First-principles data

methyl-capped low-cristobalite SiO₂(101) with 2.4 trimethylsiloxyl groups and 2.4 OH per nm², etch step (*O)Si(CH3)3 + HF(g) + NH3(g) → *OH + NH3(g) + SiF(CH3)3(g) (HF breaking the last Si-O back bond, with NH3 as the proton's relay), 1.63 nm² cell / HSE06-D3(BJ)//r²SCAN+rVV10 (remark: r2SCAN+rVV10 missed its lab check on barriers) / activation energy E_a, referenced to the adsorbed state: 1.23 eV / E_TS − E_separated reactants: -0.19 eV / reverse reaction barrier with the products still adsorbed: 1.23 eV / effective barrier including desorption, defined as the largest rise from any state to a later state: 1.23 eV
Ge(111) terminated with one F per outermost Ge atom, etch step (*Ge)GeF3 + HCl(g) → *GeH + GeClF3(g) (HCl breaking the last Ge-Ge back bond; once the site has reacted with 2 F2), 1.25 nm² cell / r²SCAN+rVV10 (remark: this method missed its lab check on barriers; an adsorbed atom starts beneath the surface; other bonds change too) / activation energy E_a, referenced to the adsorbed state: 2.09 eV / E_TS − E_separated reactants: 1.78 eV / reverse reaction barrier with the products still adsorbed: 1.41 eV / effective barrier including desorption, defined as the largest rise from any state to a later state: 2.09 eV
Si(110) with a single hydrogen atom chemisorbed on each first-layer silicon atom, etch step (*Si)Si(OH)3 + H2O(g) → *SiH + Si(OH)4(g) (H2O breaking the last Si-Si back bond; once the site has reacted with 2 H2O), 1.25 nm² cell / HSE06-D3(BJ)//r²SCAN+rVV10 with a ωB97M-V cluster correction (remark: r2SCAN+rVV10 missed its lab check on barriers) / forward barrier from the adsorbed state: 1.17 eV / energy of the transition state with respect to the infinitely separated reactants: 0.71 eV